Within r²SCAN, triclinic PtRhF₆ (P1̄, #2) is found to have a mean on-site interatomic force constant (IFC) for Pt of 475 N/m, a mean on-site interatomic force constant (IFC) for Rh of 548 N/m and a mean on-site interatomic force constant (IFC) for F of 151 N/m.
Within r²SCAN, trigonal Li₃LaBi₂ (P3̄m1, #164) is found to have a mean on-site interatomic force constant (IFC) for Li of 33 N/m, a mean on-site interatomic force constant (IFC) for La of 79 N/m and a mean on-site interatomic force constant (IFC) for Bi of 76 N/m.